formula, symmetry, system, theory, remark, result
orthorhombic SiCO₄, "Cmmm, orthorhombic", -, PBEsol+D3(BJ)-ATM, -, volume 7.3 Å³ per atom
Li4TiO4, Cmcm, -, HSE06 hybrid DFT, -, calculated band gap 6.44 eV
trigonal Pb₆S₅Se, "P3̄m1, trigonal", -, DFT-LDA, doubtful: it includes the strain energy of another functional's geometry, formation energy -0.59 eV per atom
2H delafossite CuGaO₂, -, -, DFT-LDA, -, transverse speed of sound in a polycrystal 3.215 km/s; elastic Debye temperature 489.0 K
monoclinic Zn₄S₃Te, "Cm, monoclinic", -3% equibiaxial strain in (001), HSE06@PBE, -, calculated band gap 1.63 eV
tetragonal Si₃Sn, "P4̄m2, tetragonal", +1.6% equibiaxial strain in (001), GFN1-xTB (tight binding), without LO-TO splitting, highest zone-center phonon 442 cm⁻¹
BaSr2Ti3O9, P4/mmm, "+1.6% biaxial strain in the (001) plane, other dimensions held", GGA-PBEsol, -, "energy relative to the unstrained cell 7.773 meV/atom; mean in-plane stress, positive in tension 6.490 GPa"
Ba3Pb2O7, I4/mmm, -, GGA-PBEsol, -, formation energy -1.98 eV per atom